First-principles data

DFT (r2SCAN) run on Be5SiAs2 (I-4m2, tetragonal) finished: density = 3.34 g/cm³, energy above competing phases = 148 meV/atom, cohesive energy = 3.68 eV/atom, states at Fermi level = 0.01 per eV per atom
r2SCAN+U run on Mn2SeO6 (P312, trigonal) finished: density = 5.01 g/cm³, energy above competing phases = 74 meV/atom